Compound  Symmetry  Case  Theory  Result
Fe13Ir3  P4/mmm, No. 123  (001) surface plane  r2SCAN  γ_surf 2.73 J/m²
Ti2WGa  P4/mmm, No. 123  -  r2SCAN  bulk modulus 160 GPa